Compound	Symmetry	Method	Remark	Formation energy [eV/atom]
Ni6SnSe2	I4mm	r2SCAN+rVV10	doubtful: it includes the strain energy of another functional's geometry	-0.21
CaInGe	P63/mmc	PBEsol	-	-0.46